Calculated properties

1. SrNi2Zn3 in P6/mmm: r2SCAN DOS within ~0.4 eV of EF 0.474 states/eV per atom, shear modulus (VRH average) 40.70 GPa, polycrystalline Young's modulus (Hill) 106.0 GPa, elastic stiffness coefficient c11 128.0 GPa, elastic stiffness coefficient c12 48.90 GPa, elastic stiffness coefficient c13 77.44 GPa
2. 4H-Ag in P63/mmc, (11-20) surface, 5.7 Å film: HSE03 calculated bandgap energy 0.00 eV [measured: bulk Ag (phase not stated): band gap 0 eV (a metal, no gap)]